At the MACE-MPA-0 (machine-learned potential) level, ScNiP in F-43m shows a ΔEf of -1.03 eV per atom. At the WC level, NbZrTaO6 in P3m1 (remark: doubtful: it includes the strain energy of another functional's geometry) shows a ΔEf of -2.96 eV per atom. At the PBE level, cadmium zirconate in R3c (remark: doubtful: it includes the strain energy of another functional's geometry) shows a ΔEf of -2.40 eV per atom. According to SevenNet-0 (machine-learned potential), Ru2CoNiPt4 in R-3m has a ΔEf of 0.10 eV per atom. According to SevenNet-l3i5 (machine-learned potential), ordered Ge1.5Si1.5N4 in R-3m has a ΔEf of -0.50 eV per atom. At the rVV10 level, Ge2V2Te5 in P-3m1 shows a ΔEf of -0.08 eV per atom. At the BLYP level, AgInOS in R3m shows a ΔEf of -0.58 eV per atom. At the PBE level, AlB4P5 in R3m (remark: doubtful: it includes the strain energy of another functional's geometry) shows a ΔEf of -0.33 eV per atom. At the PET-OMat-S (machine-learned potential) level, Nb2W2Mo3 in R3m shows a ΔEf of 0.34 eV per atom. At the PBEsol level, NiCu2 in I4/mmm shows a ΔEf of 0.01 eV per atom. At the PET-MAD-S 1.6 (machine-learned potential) level, La5N4Sb in C2/m shows a ΔEf of -1.48 eV per atom. At the PBE level, GaAlN2 in P3m1 shows a ΔEf of -0.93 eV per atom.